Calculated properties

| compound | system | theory | remark | net Hf growth per cycle (200 °C) [atoms/nm²] | net Si growth per cycle (200 °C) [atoms/nm²] | net Hf growth per cycle (400 °C) [atoms/nm²] | net Si growth per cycle (400 °C) [atoms/nm²] |
|---|---|---|---|---|---|---|---|
| thermally activated ALD of HfSi on the (210) plane of HfSi terminated by silicon (cell edges a > c > b), dosing HfI$_{4}$ and then SiH$_{3}$CH$_{3}$ | doses: 10 Pa for 2 s then 100 Pa for 10 s, with 5 s purges | a mean-field microkinetic model on rev-vdW-DF2 (worse than guessing on published processes) | this model missed its lab check; saturation is unsure, as dense layers rebuild the surface; no growth of HfSi, with solid C favoured; that may be false, as this functional puts deposition too far uphill | 0.00 | 0.00 | 0.00 | 0.00 |